Computed values

At the optB88-vdW level, SbBN2 [R3m] (remark: doubtful: it includes the strain energy of another functional's geometry) shows an E_form of 0.2 eV per atom.